Simulation summary

We ran r2SCAN on Sc$_{2}$Ru$_{3}$Al (P6$_{3}$/mmc) and found that its average Bader volume of Sc is 11.1 Å3, its average Bader volume of Ru is 22.7 Å3 and its average Bader volume of Al is 8.2 Å3.
We ran r2SCAN shifted to the HSE06 gap on nickel gallium sulfide (C2) and found that its calculated energy difference ΔE (absorption onset minus band gap) is 0.24 eV, its direct absorption onset at α = 10 μm⁻¹ is 2.91 eV, its absorption coefficient at 589 nm from direct transitions is 0.00 per μm and its theoretical maximum power conversion efficiency of a 0.5 μm thick solar cell from direct absorption is 12.1 %.
When Mg$_{4}$MnTe$_{5}$ (I$\bar{4}$) is calculated with r2SCAN+rVV10, the mean local plus induced spin moment per Mn atom is 5 Bohr magnetons.
We ran r2SCAN on Hf$_{6}$Co$_{7}$Ga$_{16}$ (Fm$\bar{3}$m) and found that its V$_{zz}$(Hf) is 16.6 ×10²¹ V/m², its quadrupole asymmetry parameter for hafnium is 0.00, its Hf NQCC (absolute value) is 1349 MHz and its highest NQR transition frequency for Hf is 289 MHz.
When Y$_{2}$Ni$_{3}$P (Fmmm) is calculated with r2SCAN, the optical reflectivity R at 450 nm is 57 %, the optical reflectivity R at 550 nm is 62 %, the optical reflectivity R at 633 nm is 64 % and the optical reflectivity R at 650 nm is 64 %.
We ran r2SCAN on LaMn$_{4}$S$_{8}$ (R$\bar{3}$m) and found that its average La Bader charge is 1.97 e, its average Mn Bader charge is 1.34 e and its average S Bader charge is -0.92 e.
We ran r2SCAN on SrMgRh (P-62m) and found that its bare Drude plasma energy is 2.58 eV, its minimum Drude plasma frequency over polarization directions is 2.48 eV, its first (lowest) plasmon energy is 7.40 eV, its localised surface plasmon Q factor (−ε$_{1}$/ε$_{2}$) for 633 nm light is 0.31, its percentage of solar radiation absorbed by an opaque slab is 40 % and its visible light transmittance of a 10 nm film is 31 %.
We ran r2SCAN on Ca$_{3}$Pd$_{4}$Sn$_{4}$ (I$\bar{4}$3m) and found that its V$_{zz}$(Ca) is -4.11 ×10²¹ V/m², its quadrupole asymmetry parameter for calcium is 0.00, its Ca NQCC (absolute value) is 4.05 MHz, its highest NQR transition frequency for Ca is 0.868 MHz, its V$_{zz}$(Pd) is -1.82 ×10²¹ V/m² and its quadrupole asymmetry parameter for palladium is 0.00.